Calculated properties

## orthorhombic Ti$_{2}$Pt$_{3}$ (Cmcm, no. 63)
vdW-DF-cx results
remark: doubtful: it includes the strain energy of another functional's geometry
formation energy per atom: -0.93 eV/atom

## tetragonal BaSr$_{2}$Mg (P4mm, no. 99)
GGA-PBEsol results
mean atomic volume: 45.9 Å^3/atom

## Ta3Nb3Pt2 (R32), 1 + 1 superlattice
PET-MAD-S 1.6 (machine-learned potential) results
mean atomic volume: 17.1 Å^3/atom

## L21 TaCo$_{2}$Al
HSE results
B$_{0}$: 197 GPa

## monoclinic Au$_{4}$TiCu (C2/m, no. 12), periodic 2/2 multilayer
SevenNet-l3i5 (machine-learned potential) results
mean atomic volume: 16.9 Å^3/atom

## tetragonal KNaTe (P4/nmm, no. 129)
HSE results
theoretical electronic band gap: 2.78 eV

## tetragonal Mn$_{2}$CoIrPt$_{4}$ (P4/mmm, no. 123), periodic 1/1 multilayer
GGA-PBEsol results
elastic stiffness c11: 350.0 GPa
elastic stiffness c12: 204.9 GPa
elastic stiffness c13: 177.5 GPa
elastic stiffness c33: 363.1 GPa
elastic stiffness c44: 151.0 GPa
ν$_{VRH}$: 0.284

## trigonal TiNbNi$_{2}$Cu$_{2}$ (P-3m1, no. 164)
LDA results
density of states within about 0.4 eV of the Fermi energy: 0.902 states/eV per atom

## Ba2MoWO8 (P2/c), 2 + 2 superlattice
r²SCAN results
volumetric mass density: 5.619 g/cc
average distance from each atom to its closest neighbor: 1.944 Å
unit-cell edge length a: 5.637 Å
cell length b: 12.70 Å
c-axis lattice parameter: 5.636 Å
β angle of the conventional unit cell: 90.01 degrees

## tetragonal ordered Mg$_{0.5}$Hg$_{0.5}$S (I-42d, no. 122)
PBEsol+D3 results
hole conductivity effective mass (directional harmonic mean): 0.481 m_e

## tetragonal Ti$_{3}$NbCu$_{2}$ (P4/mmm, no. 123)
GGA-PBEsol results
mean atomic volume: 14.9 Å^3/atom

## hexagonal ZrS (P6$_{3}$/mmc, no. 194)
PET-MAD-S 1.6 (machine-learned potential) results
formation energy per atom: -1.78 eV/atom